First-principles data

## bilayer with In2Se3-tet on top of SbI$_3$
r2SCAN+rVV10 with HSE06 band edges results
remark: this method failed a lab check: barrier for holes
ΔE$_v$ (SbI$_3$ relative to In$_2$Se$_3$-tet): -0.946 eV

## bilayer with BiI$_3$ on top of GaGeTe
r2SCAN+rVV10 with HSE06 band edges results
remark: this method failed a lab check: barrier for holes
ΔE$_v$ (GaGeTe relative to BiI$_3$): 1.49 eV

## bilayer with WS$_2$ on top of BiClTe
r2SCAN+rVV10 with HSE06 band edges results
remark: this method failed a lab check: barrier for holes
ΔE$_v$ (BiClTe relative to WS$_2$): -0.121 eV

## bilayer with BiITe on top of MgAl$_2$Se$_4$
r2SCAN+rVV10 with HSE06 band edges results
remark: this method failed a lab check: barrier for holes
ΔE$_v$ (MgAl$_2$Se$_4$ relative to BiITe): 0.388 eV

## LaOBr on BiOBr
r2SCAN+rVV10 with HSE06 band edges results
remark: this method failed a lab check: barrier for holes
ΔE$_v$ (BiOBr relative to LaOBr): -0.0190 eV

## WSi2N4 on GaGeTe
r2SCAN+rVV10 with HSE06 band edges results
remark: this method failed a lab check: barrier for holes
ΔE$_v$ (GaGeTe relative to WSi$_2$N$_4$): 0.404 eV

## WSe2 on MoSeTe
r2SCAN+rVV10 with HSE06 band edges results
remark: this method failed a lab check: barrier for holes
ΔE$_v$ (MoSeTe relative to WSe$_2$): 0.212 eV

## PdS2 on SnS2
r2SCAN+rVV10 with HSE06 band edges results
remark: this method failed a lab check: barrier for holes
ΔE$_v$ (SnS$_2$ relative to PdS$_2$): -1.13 eV

## bilayer with PdSe$_2$ on top of MoO$_3$
r2SCAN+rVV10 with HSE06 band edges results
remark: unreliable, as it has next to no gap; this method failed a lab check: barrier for holes
ΔE$_v$ (MoO$_3$ relative to PdSe$_2$): -2.23 eV

## bilayer with SnS$_2$ on top of In2Se3-oct
r2SCAN+rVV10 with HSE06 band edges results
remark: this method failed a lab check: barrier for holes
ΔE$_v$ (In$_2$Se$_3$-oct relative to SnS$_2$): 0.487 eV

## bilayer with MoTeS on top of MoS$_2$
r2SCAN+rVV10 with HSE06 band edges results
remark: this method failed a lab check: barrier for holes
ΔE$_v$ (MoS$_2$ relative to MoTeS): -0.0142 eV

## bilayer with MoTeS on top of WSe$_2$
r2SCAN+rVV10 with HSE06 band edges results
remark: this method failed a lab check: barrier for holes
ΔE$_v$ (WSe$_2$ relative to MoTeS): 0.946 eV